compound  system  method  zero-phonon transition energy for electron capture by the q = +1 defect [eV]  relaxation energy E_rel (electron capture, initial charge +1) [eV]  mean phonon energy ħω for electron capture at q = +1 [meV]  lower bound on the electron–phonon coupling strength (Huang–Rhys S) for electron capture at defect charge +1  classical electron capture barrier for charge state +1 [eV]  full width at half maximum of the emission band at room temperature for electron capture at charge +1 [eV]
4H-SiC  Ru at the Si position, substitutional site 2b, coordination number 4 with C ligands, mean bond length at the site 1.89 Å  r2SCAN with HSE06 band edges  2.22  0.25  87  2.8  3.98  0.36